Calculated properties

Compound	Symmetry	System	Theory	Remark	Ionisation energy [eV]	expt.
1T-tin diselenide	P-3m1, #164	nanosheet, 1 layer	r2SCAN+rVV10	-	6.30	-
beta-GaAlO3	-	(100) surface plane, 5.9 Å film	LAK	-	7.25	-
InGaAlSb3	Imm2, #44	(100) surface plane, 11.1 Å film	DFT (r2SCAN)	-	4.78	-
BiSbTe3	-	sheet	DFT (PBE)	-	5.10	-
PbCd2S3	Imm2, #44	(100) surface plane, 4.2 Å film	DFT (PBE)	-	5.54	-
strontium sulfide (SrS)	-	(110)-cut slab, about 8 Å thick	SCAN	-	4.36	-
TlAs	F-43m, #216	(110) surface plane, 9.0 Å film	DFT (PBEsol)	-	4.66	-
Hf3S4Se2	Cm, #8	nanosheet, 1 layer	DFT (PBEsol)	-	5.89	-
Nowotny–Juza lithium zinc phosphide	-	(110) surface plane, 10.2 Å film	r2SCAN+D3(BJ)	-	4.20	-
vacancy-ordered double perovskite Cs2SnBr6	Fm-3m	(111) surface, 12.5 Å film	vdW-DF-cx	-	6.03	-
Y2ScInN4	I4/mmm, #139	(100) surface plane, 11.9 Å film	BLYP	-	3.27	-
Cr2BrCl5	-	sheet	DFT (PBE)	doubtful	6.34	-
LiO4Br	-	Cl replacing Br in a sheet, 1 in 4	DFT (PBE)	-	8.13	-
Sn2Pt2Se5S3	-	nanosheet	DFT (PBE)	doubtful	5.45	-
rock-salt rubidium hydride	-	(110) surface plane, 12.6 Å film	HSE06@PBE	-	3.89	-
Ga2Al3P3As2	Imm2, #44	(100) surface plane, 4.0 Å film	PBE0@PBE	-	6.52	-
Li2CaSiO4	I-42m	(100) surface, 5.0 Å film	BLYP+D3(BJ)	-	6.35	-
GaAlN2	P4/mmm	(110) surface, 10.3 Å film	DFT (PBEsol)	-	4.39	-
CuPt-type Ga0.5In0.5As	-	(11-20) surface plane, 4.2 Å film	optB88-vdW	-	5.31	-
Zn6SeTe5	C2	(100) surface, 19.1 Å film	DFT (PBEsol)	-	5.17	-
GaAlP2	P3m1	(11-20) surface, 9.7 Å film	revPBE+D3	-	5.57	-
rock-salt MgS	Fm-3m	(110) surface, 11.0 Å film	PW91	-	5.13	-
GeSb2Se2Te2	R3m	sheet, 1 layer	HSEsol	doubtful	5.06	-
MoSeTe	P3m1, #156	nanosheet, 1 layer	DFT-LDA	doubtful	5.59	-
HfZrO4	I-4m2	(100) surface, 6.0 Å film	vdW-DF-C09	-	6.40	-
epsilon-molybdenum(VI) oxide	-	nanosheet, 1 layer	vdW-DF-cx	-	8.36	MoO3 (Pnma): ionisation energy 9.5 eV
Hf2SnS6	-	neutral Hf-site vacancy in a sheet, 27-atom cell	DFT (r2SCAN)	doubtful	6.72	-
Ba2Sn	Pnma, #62	(010) surface plane, 11.4 Å film	DFT (PBE)	-	2.44	-
ordered Hf0.5Ti0.5O2	Pc, #7	(010) surface plane, 15.0 Å film	DFT (PBE)	-	7.25	-
ordered MgS0.25Se0.75	P-6m2, #187	(11-20) surface plane, 8.9 Å film	DFT (r2SCAN)	-	5.70	-
magnesium oxide (MgO)	F-43m, #216	(110) surface plane, 16.3 Å film	DFT (r2SCAN)	-	5.76	MgO (Fm-3m): ionisation energy 6.7 eV (MIES)
ordered InSe0.5S0.5	Pm, #6	nanosheet, 2 layers	PBEsol+D3(BJ)	-	5.86	-